First-principles data

tetragonal osmium tetroxide (I$\bar{4}$2m), 4 GPa | r²SCAN+D3(BJ) (remark: without LO-TO splitting) | highest zone-center phonon frequency 1034 cm⁻¹
BaCdGa3 (I-4m2) | DFT (PBEsol) (remark: without LO-TO splitting) | highest zone-center phonon frequency 191 cm⁻¹
tetragonal intermetallic Sr$_{2}$BaGa (P4mm) | hybrid DFT (HSE06) (remark: without LO-TO splitting) | highest zone-center phonon frequency 106 cm⁻¹
BSi2P (I-42d) | DFT (r2SCAN) (remark: without LO-TO splitting) | highest zone-center phonon frequency 764 cm⁻¹